{"compound": "MgHf3N4", "space_group": "#221", "method": "PET-OMAD-S (machine-learned potential)", "frequency of the lowest Γ-point optical mode (negative values denote imaginary frequencies) [cm^-1]": 145.3}
{"compound": "BeHgGe2P4", "space_group": "I-4", "method": "r2SCAN+D3(BJ)", "remark": "doubtful", "effective mass of electrons [mₑ]": 0.28}
{"compound": "LaHgBiO", "space_group": "#129", "method": "HSE06 hybrid DFT", "V/N [A^3/atom]": 24}
{"compound": "NbVBr6", "space_group": "#139", "method": "HSE06 hybrid DFT", "magnetic moment [μB per atom]": 0.0}
{"compound": "chalcopyrite MgGeP2", "system": "+1% (100) biaxial strain", "method": "HISS+SOC", "V/N [A^3/atom]": 22}
{"compound": "Pd3Si2", "space_group": "#166", "system": "+2.4% (0001) biaxial strain", "method": "GGA-PBEsol", "V/N [A^3/atom]": 14}
{"compound": "WMoGe2Si2", "space_group": "#8", "method": "HSE06 hybrid DFT", "remark": "doubtful: it includes the strain energy of another functional's geometry", "E_form [eV/atom]": -0.2}
{"compound": "AgCuZnSnTe4", "space_group": "I-4", "method": "DFT-LDA", "Voigt–Reuss–Hill shear modulus [GPa]": 19.70, "Hill Young's modulus EH [GPa]": 52.68, "C11 [GPa]": 70.14, "C12 [GPa]": 45.15, "C13 [GPa]": 45.72, "C33 [GPa]": 70.89}